DFT results

Calculations on Co$_{2}$PtGa$_{3}$ in P4/mmm, tetragonal with DFT-PBEsol yield a ρ of 11.42 g/cc, a mean nearest-neighbour (NN) spacing of 2.521 Å, a unit cell dimension a of 2.781 Å, a unit-cell edge length c of 9.821 Å and a mean Co-site bond distance (CN = 8) of 2.482 Å.
With DFT-PBEsol, we obtain for Mn$_{2}$NbB$_{4}$ in Immm, orthorhombic a ρ of 6.780 g/cc, a mean nearest-neighbour (NN) spacing of 1.963 Å, a unit cell dimension a of 3.017 Å, a unit-cell edge length b of 3.120 Å, a unit-cell edge length c of 12.80 Å and a mean Mn-site bond distance (CN = 6) of 2.180 Å.
With DFT (r2SCAN), we obtain for Cd$_{2}$CrAl$_{3}$O$_{8}$ in R-3m, rhombohedral a ρ of 5.365 g/cc, a mean nearest-neighbour (NN) spacing of 1.964 Å, a unit cell dimension a of 5.911 Å, a unit-cell edge length c of 14.91 Å and a mean Cd-site bond distance (CN = 4) of 2.125 Å.
With r2SCAN+rVV10, we obtain for CrPSe$_{4}$ in C2/m, monoclinic a ρ of 5.153 g/cc, a mean nearest-neighbour (NN) spacing of 2.452 Å, a unit cell dimension a of 12.27 Å, a unit-cell edge length b of 3.426 Å, a unit-cell edge length c of 6.207 Å and a β (conventional cell) of 99.89 deg.
Calculations on CaPAsO6 in P312 with hybrid DFT (HSE06) yield a ρ of 4.150 g/cc, a mean nearest-neighbour (NN) spacing of 1.793 Å, a unit cell dimension a of 4.681 Å, a unit-cell edge length c of 5.103 Å and a mean P-site bond distance (CN = 6) of 1.706 Å.
Calculations on BaAg$_{2}$ZnSb in Imm2, orthorhombic with DFT (r2SCAN) yield a ρ of 7.152 g/cc, a mean nearest-neighbour (NN) spacing of 2.843 Å, a unit cell dimension a of 4.690 Å, a unit-cell edge length b of 4.739 Å, a unit-cell edge length c of 11.28 Å and a mean Sb-site bond distance (CN = 4) of 2.809 Å.
With DFT (r2SCAN), we obtain for Hf$_{2}$MnIr$_{2}$NiAl$_{2}$ in P-4m2, tetragonal a ρ of 12.80 g/cc, a mean nearest-neighbour (NN) spacing of 2.662 Å, a unit cell dimension a of 4.361 Å, a unit-cell edge length c of 6.198 Å and a mean Mn-site bond distance (CN = 8) of 2.658 Å.
Calculations on VSb$_{3}$Te$_{8}$ in R-3m, rhombohedral with r2SCAN+D3(BJ) yield a ρ of 6.362 g/cc, a mean nearest-neighbour (NN) spacing of 2.839 Å, a unit cell dimension a of 8.218 Å, a unit-cell edge length c of 19.24 Å and a mean Te-site bond distance (CN = 3) of 2.919 Å.
With DFT (r2SCAN), we obtain for Mn$_{4}$RhPt in F-43m, cubic (remark: not the ground state) a ρ of 11.67 g/cc, a mean nearest-neighbour (NN) spacing of 2.483 Å, a unit cell dimension a of 6.655 Å and a mean Mn-site bond distance (CN = 6) of 2.353 Å.
Calculations on ScNbMnFe in P4/nmm, tetragonal with DFT-PBEsol yield a ρ of 7.235 g/cc and a mean nearest-neighbour (NN) spacing of 2.609 Å.
With DFT-PBEsol, we obtain for FeNi7 in P-6m2 a ρ of 9.230 g/cc, a mean nearest-neighbour (NN) spacing of 2.448 Å, a unit cell dimension a of 4.918 Å, a unit-cell edge length c of 4.008 Å and a mean Fe-site bond distance (CN = 12) of 2.461 Å.
Calculations on Ti$_{3}$V$_{3}$MoMn in R-3, rhombohedral with DFT (r2SCAN) yield a ρ of 6.396 g/cc, a mean nearest-neighbour (NN) spacing of 2.431 Å, a unit cell dimension a of 6.662 Å, a unit-cell edge length c of 18.13 Å and a mean Mn-site bond distance (CN = 12) of 2.716 Å.
With DFT (r2SCAN), we obtain for MgGeBi2 in P4/mmm a ρ of 8.254 g/cc, a mean nearest-neighbour (NN) spacing of 3.248 Å, a unit cell dimension a of 3.950 Å, a unit-cell edge length c of 6.639 Å and a mean Ge-site bond distance (CN = 10) of 3.264 Å.
With DFT (r2SCAN), we obtain for InPbI3 in Cmcm a ρ of 5.577 g/cc, a mean nearest-neighbour (NN) spacing of 3.276 Å, a unit cell dimension a of 4.659 Å, a unit-cell edge length b of 15.13 Å, a unit-cell edge length c of 11.88 Å and a mean In-site bond distance (CN = 8) of 3.679 Å.
Calculations on NbIr$_{2}$ in Cmcm, orthorhombic with DFT (r2SCAN) yield a ρ of 17.32 g/cc, a mean nearest-neighbour (NN) spacing of 2.735 Å, a unit cell dimension a of 2.828 Å, a unit-cell edge length b of 14.48 Å, a unit-cell edge length c of 4.472 Å and a mean Nb-site bond distance (CN = 12) of 2.785 Å.
Calculations on Au$_{8}$Zn$_{2}$Sn in C2/m, monoclinic with DFT (r2SCAN) yield a ρ of 15.68 g/cc, a mean nearest-neighbour (NN) spacing of 2.705 Å, a β (conventional cell) of 105.8 deg and a mean Sn-site bond distance (CN = 12) of 3.036 Å.
Calculations on In2BP2As in Cm with hybrid DFT (HSE06) yield a ρ of 5.016 g/cc, a mean nearest-neighbour (NN) spacing of 2.205 Å, a unit cell dimension a of 12.91 Å, a unit-cell edge length b of 3.795 Å, a unit-cell edge length c of 5.650 Å and a β (conventional cell) of 115.5 deg.
Calculations on Ca2Au3As4 in P4mm with DFT (r2SCAN) yield a ρ of 8.370 g/cc, a mean nearest-neighbour (NN) spacing of 2.742 Å, a unit cell dimension a of 4.217 Å, a unit-cell edge length c of 10.83 Å and an average distance from the Au site to the atoms in its nearest-neighbour shell of 2.671 Å.
Calculations on Ba$_{2}$CdSeO$_{6}$ in Fm-3m, cubic with DFT-PBEsol yield a ρ of 6.896 g/cc, a mean nearest-neighbour (NN) spacing of 2.084 Å, a unit cell dimension a of 8.150 Å and a mean Cd-site bond distance (CN = 6) of 2.244 Å.
With hybrid DFT (HSE06), we obtain for Mo$_{2}$OsTe$_{4}$ in P-1, triclinic a ρ of 8.280 g/cc, a mean nearest-neighbour (NN) spacing of 2.662 Å, a unit cell dimension a of 7.083 Å, a unit-cell edge length b of 7.084 Å, a unit-cell edge length c of 7.188 Å and a mean Os-site bond distance (CN = 9) of 2.698 Å.
Calculations on RhNi7 in Fm-3m (-0.8% biaxial strain in the (001) plane) with DFT-PBEsol yield a ρ of 9.865 g/cc, a mean nearest-neighbour (NN) spacing of 2.468 Å, a shortest Rh–neighbor distance in the first coordination shell of 2.468 Å, a longest Rh bond length in the first coordination shell of 2.489 Å and a strain perpendicular to the (001) plane of 0.936 %.
With DFT-PBEsol, we obtain for Cr$_{2}$Ni$_{3}$ in I4/mmm, tetragonal a ρ of 8.799 g/cc, a mean nearest-neighbour (NN) spacing of 2.419 Å, a unit cell dimension a of 2.419 Å, a unit-cell edge length c of 18.06 Å and a mean Ni-site bond distance (CN = 12) of 2.465 Å.
With DFT (r2SCAN), we obtain for Mg$_{3}$As$_{2}$O$_{8}$ in Cmce, orthorhombic a ρ of 4.186 g/cc, a mean nearest-neighbour (NN) spacing of 1.776 Å, a unit cell dimension a of 6.013 Å, a unit-cell edge length b of 11.29 Å, a unit-cell edge length c of 8.197 Å and a mean As-site bond distance (CN = 4) of 1.707 Å.
With r2SCAN+D3(BJ), we obtain for PSe2 in R-3m a ρ of 4.922 g/cc, a mean nearest-neighbour (NN) spacing of 2.483 Å, a unit cell dimension a of 3.462 Å, a unit-cell edge length c of 36.84 Å and a mean P-site bond distance (CN = 6) of 2.483 Å.